First-principles data

Compound  System  Theory  Remark  Harmonic vibrational frequency [1/cm]
low-cristobalite SiO2(101) (single-silanol coverage: 4.9 nm⁻²)  band of the symmetric Hf-O stretch of O bonded to C and Hf (one mode per cell) at the reacting site after the step O-Hf(OMe)3* → O-HfH(OMe)2* + H2C=O (earlier: Hf(OMe)4 monomer binds at O-H and loses OMe as MeOH), slab model with a cell area of 1.6 nm²  rev-vdW-DF2  such values missed their lab check in r2SCAN+rVV10; the product may have lower forms; less sure, as it couples to atoms that were held  480